Simulation summary

compound, symmetry, case, theory, remark, result, expt.
rhombohedral TiNb5N6, R32, -, r2SCAN, -, mean atomic volume 10.5 Å³/atom, -
TiTaRuCo, Pmmm, -, r2SCAN, doubtful: it includes the strain energy of another functional's geometry, ΔHf -0.45 eV/atom, -
tetragonal PbCdS2, P4/mmm, on the lattice of PbCdSe2, LAK, -, calculated VBM–CBM gap 0.00 eV, -
trigonal Sn2GeSeTe2, P3m1, -, PBE, doubtful, direction-averaged hole mass mh (harmonic mean) 0.150 m₀, -
rock-salt niobium(IV) carbide, Fm-3m, -, LDA, without LO-TO splitting, highest phonon wavenumber at q = 0 (without LO–TO splitting) 550 1/cm, "zone-centre TO phonon = 17 THz (zone-centre optical mode, TO and LO not distinguished)"
orthorhombic HgZnSTe, Pmm2, -, PBE, -, largest Te–ligand distance in the first coordination shell 2.825 Å, -
YPt2InP, P4/nmm, -, PBEsol, -, mean atomic volume 19.1 Å³/atom, -
Nb2S3Se, -, "sheet, +2.4% biaxial strain in its plane", r2SCAN, doubtful, E_vac − EF 6.14 eV, -
Mo3WS8, Imm2, -, PET-OMAD-S+D3(BJ) (machine-learned potential), -, Hill shear modulus 52.07 GPa; VRH-averaged elastic modulus E 128.9 GPa; Poisson's ratio (Hill) 0.238, -
trigonal PbSc4Te7, P-3m1, -, PBE0, -, calculated smallest direct gap 2.321 eV, -
rhombohedral arsenic(III) iodide, -, on the lattice of SbI3, PBE+D3(BJ), -, avg. NN distance rNN 2.784 Å; average distance from the As site to its 6 nearest neighbors 2.913 Å, -
monoclinic Cd2CuGeO4, Cm, on the lattice of Mg2CuGeO4, PBE, "doubtful: a control may not isolate what it is meant to, or may not be quite as described", DOS within ~0.2 eV of EF 0.095 states/eV per atom, -